First-principles data

At the r²SCAN level, tetragonal intermetallic WIr₂Ga (P4/mmm, no. 123) shows a theoretical density of 18.39 g/cm3, a mean nearest-neighbour distance of 2.664 Å, a unit cell dimension a of 2.834 Å, a lattice constant c of 7.175 Å and a mean bond length between the Ir site and its 14 nearest neighbours of 2.859 Å.
At the SCAN+rVV10 level, rhombohedral AgSb₂Se₄ (R3̄m, no. 166) shows a formation energy per atom of -0.20 eV per atom.
At the BEEF-vdW level, Co2Ni2SnGe (Pmc21) shows a net spin moment of 0.18 μ_B/atom.
According to SevenNet-0 (machine-learned potential), CaYB2O6 (R-3) (remark: without LO-TO splitting) has a maximum zone-center phonon frequency (no LO-TO splitting) of 1064 cm-1.
At the HSE06 level, hexagonal Sb₃S₄ (P6₃/m, no. 176) shows a DOS within ~0.4 eV of EF of 0.331 states/eV per atom.
At the WC level, tetragonal intermetallic Ba₃SrMg₄ (P4/mmm, no. 123) (remark: doubtful: it includes the strain energy of another functional's geometry) shows a formation energy per atom of -0.06 eV per atom.
At the PET-OMAD-S (machine-learned potential) level, hexagonal tantalum niobium vanadium nitride (Ta₂Nb₂VN₅) (P6̄m2, no. 187) shows an elastic constant C44 of 188.3 GPa, a Poisson's ratio (Voigt–Reuss–Hill average) of 0.232, a polycrystalline longitudinal sound velocity of 7.307 km s⁻¹, a polycrystalline shear wave velocity of 4.315 km s⁻¹ and an elastic Debye temperature θD of 655.5 K.
According to GGA-PBEsol, TeSe3O (P1) (remark: doubtful) has a hole effective mass (harmonic mean over directions) of 0.741 m₀.
At the MVS level, orthorhombic beryllium copper scandium telluride (Be₂CuScTe₄) (Aem2, no. 39) shows a conduction-band effective mass of 1.08 m₀.
At the GGA-PBEsol level, rhombohedral intermetallic IrCo₃Ru (R3m, no. 160) shows a formation energy per atom of 0.13 eV per atom.
At the r²SCAN level, monoclinic hafnium niobium cobalt silicide (HfNbCoSi₂) (C2/m, no. 12) (-3% equibiaxial strain in (010)) shows a maximum distance from Si to its first-shell neighbors of 2.818 Å and a strain perpendicular to the (010) plane of 2.954 %.
According to GGA-PBEsol, rhombohedral manganese molybdenum nitride (Mn₂MoN) (R3m, no. 160) (-1% equibiaxial strain in (112̄0)) has a net spin moment of 0.30 μ_B/atom.
At the HSEsol level, monoclinic Ti₂ReS₃Se₃ (Cm, no. 8) shows a DOS within ~0.2 eV of EF of 0.108 states/eV per atom.
According to HSE06, Rh3CuAl2 (P3m1) has a DOS within ~0.2 eV of EF of 0.370 states/eV per atom, a G_VRH of 82.31 GPa, an E_VRH of 214.3 GPa, an elastic constant C11 of 321.0 GPa, an elastic constant C12 of 108.6 GPa and an elastic constant C13 of 103.3 GPa.
According to HSE06, trigonal WMo₂Se₂Te₄ (P3m1, no. 156) (remark: doubtful: it includes the strain energy of another functional's geometry) has a formation energy per atom of -0.40 eV per atom.
According to r²SCAN, tetragonal intermetallic Co₄AuSn₅ (P4/mmm, no. 123) has a cell volume per atom of 16.9 Å³ per atom.